Simulation summary

formula & space group & method & result & experiment \\
\hline
NaHg₂MnCl₈ & P1̄, no. 2 & r2SCAN+U+rVV10 & electron density of states mass 3.2 m_e; effective density of conduction states at 300 K 1.4e+20 per cm³; distance to the next conduction band of its spin 1.52 eV; distance to the conduction bottom of the other spin 1.46 eV; hole mass 1.7 m_e; hole density of states mass 1.9 m_e & - \\
LiURuO6 & P-31c & DFT-r2SCAN & electron density of states mass 7.5 m_e; effective density of conduction states at 300 K 5.2e+20 per cm³; distance to the next conduction band of its spin 0.00 eV; hole mass 4.2 m_e; hole density of states mass 12 m_e; effective density of valence states at 300 K 1e+21 per cm³ & - \\
SrY₂IrO₆ & P2₁/c, no. 14 & DFT-r2SCAN & electron density of states mass 11 m_e; effective density of conduction states at 300 K 8.7e+20 per cm³; distance to the next conduction band of its spin 0.00 eV; hole mass 10 m_e; hole density of states mass 8.3 m_e; effective density of valence states at 300 K 6e+20 per cm³ & - \\
SbI3Cl8 & P-1 & r2SCAN+rVV10 & electron density of states mass 3.7 m_e; effective density of conduction states at 300 K 1.8e+20 per cm³; distance to the next conduction band 0.54 eV; hole mass 3.4 m_e; hole density of states mass 5.3 m_e; effective density of valence states at 300 K 3.1e+20 per cm³ & - \\
Cs₂CaYbSb₂ & P4̄m2, no. 115 & r2SCAN+rVV10 & electron density of states mass 0.43 m_e; effective density of conduction states at 300 K 7e+18 per cm³; distance to the next conduction band 0.30 eV; distance to the next valence band 0.00 eV & - \\
RbCaAsO₄ & Cmcm, no. 63 & DFT-r2SCAN & electron density of states mass 0.46 m_e; effective density of conduction states at 300 K 7.9e+18 per cm³; distance to the next conduction band 1.68 eV; hole mass 3.2 m_e; hole density of states mass 10 m_e; effective density of valence states at 300 K 8.2e+20 per cm³ & - \\
K₂CeCuCl₈ & P1̄, no. 2 & r2SCAN+rVV10 & electron density of states mass 34 m_e; effective density of conduction states at 300 K 4.9e+21 per cm³; distance to the next conduction band of its spin 0.01 eV; hole mass 14 m_e; hole density of states mass 9.3 m_e; effective density of valence states at 300 K 7.1e+20 per cm³ & - \\
ordered Mg₀.₇₅Hg₀.₂₅S & P4̄3m, no. 215 & DFT-r2SCAN & electron density of states mass 0.24 m_e; effective density of conduction states at 300 K 2.9e+18 per cm³; distance to the next conduction band 1.75 eV; hole mass 1.4 m_e; hole density of states mass 5.4 m_e; effective density of valence states at 300 K 3.1e+20 per cm³ & - \\
zinc blende GaN & F4̄3m, no. 216 & DFT-r2SCAN & electron density of states mass 0.18 m_e; effective density of conduction states at 300 K 1.9e+18 per cm³; hole mass 0.92 m_e; hole density of states mass 2.9 m_e; effective density of valence states at 300 K 1.3e+20 per cm³; distance to the next valence band 0.00 eV & GaN (wurtzite, P63mc): hole mass = 0.8 m_e (approximate) \\
Na2IrCuH6 & P-3m1 & DFT-r2SCAN & electron density of states mass 1.2 m_e; effective density of conduction states at 300 K 3.2e+19 per cm³; distance to the next conduction band 1.43 eV; hole mass 1.6 m_e; hole density of states mass 3.1 m_e; effective density of valence states at 300 K 1.3e+20 per cm³ & - \\
Pr2SbO5F & P21/c & DFT-r2SCAN & electron density of states mass 0.72 m_e; effective density of conduction states at 300 K 1.5e+19 per cm³; distance to the next conduction band 0.25 eV; hole mass 6.3 m_e; hole density of states mass 9.2 m_e; effective density of valence states at 300 K 7e+20 per cm³ & - \\
K2CoF5 & Pmmm & r2SCAN+U & electron density of states mass 32 m_e; effective density of conduction states at 300 K 4.6e+21 per cm³; distance to the next conduction band of its spin 0.03 eV; hole density of states mass 24 m_e; effective density of valence states at 300 K 3e+21 per cm³; distance to the next valence band of its spin 0.21 eV & - \\
SrYGaS4 & P21/m & DFT-r2SCAN & electron density of states mass 0.56 m_e; effective density of conduction states at 300 K 1.1e+19 per cm³; distance to the next conduction band 1.07 eV; hole mass 0.87 m_e; hole density of states mass 1.5 m_e; effective density of valence states at 300 K 4.8e+19 per cm³ & - \\
B6Sb & R-3m & DFT-r2SCAN & electron density of states mass 0.23 m_e; effective density of conduction states at 300 K 2.8e+18 per cm³; distance to the next conduction band 1.12 eV; hole mass 0.56 m_e; hole density of states mass 2.4 m_e; effective density of valence states at 300 K 9.4e+19 per cm³ & - \\
CsRbZnBr4 & P21/m & r2SCAN+rVV10 & electron density of states mass 0.38 m_e; effective density of conduction states at 300 K 5.8e+18 per cm³; distance to the next conduction band 0.93 eV; hole mass 1.1 m_e; hole density of states mass 2.6 m_e; effective density of valence states at 300 K 1e+20 per cm³ & - \\
LaRhTe & F-43m & r2SCAN+rVV10 & electron density of states mass 1.6 m_e; effective density of conduction states at 300 K 5.2e+19 per cm³; distance to the next conduction band 0.91 eV; hole mass 0.33 m_e; hole density of states mass 1.0 m_e; effective density of valence states at 300 K 2.5e+19 per cm³ & - \\
Na₃EuF₇ & Cm, no. 8 & DFT-r2SCAN & electron density of states mass 6.2 m_e; effective density of conduction states at 300 K 3.8e+20 per cm³; distance to the next conduction band of its spin 0.26 eV; distance to the conduction bottom of the other spin 3.85 eV; hole mass 5.7 m_e; hole density of states mass 6.8 m_e & - \\
CaMnOS & P6₃mc, no. 186 & DFT-r2SCAN & electron density of states mass 3.8 m_e; effective density of conduction states at 300 K 1.9e+20 per cm³; distance to the next conduction band of its spin 0.00 eV; hole mass 7.5 m_e; hole density of states mass 11 m_e; effective density of valence states at 300 K 8.7e+20 per cm³ & - \\
KAgZrSe₃ & P2₁/m, no. 11 & r2SCAN+rVV10 & electron density of states mass 0.93 m_e; effective density of conduction states at 300 K 2.2e+19 per cm³; distance to the next conduction band 0.18 eV; hole mass 0.70 m_e; hole density of states mass 1.1 m_e; effective density of valence states at 300 K 3.1e+19 per cm³ & - \\
Cs₂Li₂NpTe₄ & C2/m, no. 12 & r2SCAN+rVV10 & electron density of states mass 7.6 m_e; effective density of conduction states at 300 K 5.3e+20 per cm³; distance to the next conduction band of its spin 0.00 eV; hole mass 1.8 m_e; hole density of states mass 2.2 m_e; effective density of valence states at 300 K 8.5e+19 per cm³ & - \\
MnPd₃O₈ & R3̄m, no. 166 & DFT-r2SCAN & electron density of states mass 4.3 m_e; effective density of conduction states at 300 K 2.3e+20 per cm³; distance to the next conduction band of its spin 0.00 eV; hole mass 12 m_e; hole density of states mass 14 m_e; effective density of valence states at 300 K 1.4e+21 per cm³ & - \\
Pd₂ZrO₆ & P3̄1m, no. 162 & DFT-r2SCAN & electron density of states mass 4.8 m_e; effective density of conduction states at 300 K 2.6e+20 per cm³; distance to the next conduction band 0.00 eV; hole mass 3.0 m_e; hole density of states mass 6.7 m_e; effective density of valence states at 300 K 4.3e+20 per cm³ & - \\
BaAg₂TiSe₃S & P1, no. 1 & r2SCAN+rVV10 & electron density of states mass 2.3 m_e; effective density of conduction states at 300 K 8.9e+19 per cm³; distance to the next conduction band 0.11 eV; hole mass 0.47 m_e; hole density of states mass 0.49 m_e; effective density of valence states at 300 K 8.5e+18 per cm³ & - \\
NaMgBO₃ & C2/c, no. 15 & DFT-r2SCAN & electron density of states mass 0.48 m_e; effective density of conduction states at 300 K 8.4e+18 per cm³; distance to the next conduction band 2.32 eV; hole mass 1.8 m_e; hole density of states mass 2.9 m_e; effective density of valence states at 300 K 1.3e+20 per cm³ & - \\
ordered K₂.₅Na₀.₅P & P6₃/mmc, no. 194 & r2SCAN+rVV10 & electron density of states mass 0.18 m_e; effective density of conduction states at 300 K 2e+18 per cm³; distance to the next conduction band 0.73 eV; hole mass 5.3 m_e; hole density of states mass 15 m_e; effective density of valence states at 300 K 1.5e+21 per cm³ & - \\
TiCoOsAl & F-43m & DFT-r2SCAN & electron density of states mass 3.6 m_e; effective density of conduction states at 300 K 1.7e+20 per cm³; distance to the next conduction band 0.00 eV; hole mass 0.28 m_e; hole density of states mass 0.84 m_e; effective density of valence states at 300 K 1.9e+19 per cm³ & - \\
K₃AcNb₂O₈ & P3̄m1, no. 164 & DFT-r2SCAN & electron density of states mass 0.58 m_e; effective density of conduction states at 300 K 1.1e+19 per cm³; distance to the next conduction band 0.32 eV; hole mass 7.6 m_e; hole density of states mass 13 m_e; effective density of valence states at 300 K 1.2e+21 per cm³ & - \\
Ba₂HfVO₆ & I4/mmm, no. 139 & r2SCAN+U & electron density of states mass 2.1 m_e; effective density of conduction states at 300 K 7.7e+19 per cm³; distance to the next conduction band of its spin 0.13 eV; hole mass 5.0 m_e; hole density of states mass 5.1 m_e; effective density of valence states at 300 K 2.9e+20 per cm³ & - \\
BaAc₂PtO₅ & P4/mbm, no. 127 & DFT-r2SCAN & electron density of states mass 1.2 m_e; effective density of conduction states at 300 K 3.3e+19 per cm³; distance to the next conduction band 0.00 eV; hole mass 2.7 m_e; hole density of states mass 3.3 m_e; effective density of valence states at 300 K 1.5e+20 per cm³ & - \\
NaMnMoF₆ & P3̄1c, no. 163 & r2SCAN+U & electron density of states mass 0.36 m_e; effective density of conduction states at 300 K 5.5e+18 per cm³; distance to the next conduction band of its spin 1.15 eV; distance to the conduction bottom of the other spin 0.53 eV; hole mass 38 m_e; hole density of states mass 18 m_e & - \\
TlEr₂Cu₃S₅ & Cmcm, no. 63 & DFT-r2SCAN & electron density of states mass 1.4 m_e; effective density of conduction states at 300 K 4e+19 per cm³; distance to the next conduction band 0.00 eV; hole mass 1.7 m_e; hole density of states mass 2.5 m_e; effective density of valence states at 300 K 9.9e+19 per cm³ & - \\
MgBeSe₂ & I4̄2d, no. 122 & DFT-r2SCAN & electron density of states mass 0.39 m_e; effective density of conduction states at 300 K 6.1e+18 per cm³; distance to the next conduction band 0.52 eV; hole mass 0.89 m_e; hole density of states mass 1.3 m_e; effective density of valence states at 300 K 3.8e+19 per cm³ & - \\